First-principles data

When the point defect V_Ba^× in Ba2H3I in #164 (calculated in a cell of 24 atoms) is calculated with r²SCAN, the mean outward shift of the defect site's first shell of neighbours is 0.948 Å and the largest shift of a host atom is 1.479 Å.